{"formula": "Tl3KBr4", "sg": "Cmmm", "xc": "r2SCAN+rVV10", "calculated least direct gap [eV]": 2.52, "calculated band gap with spin-orbit coupling [eV]": 2.18}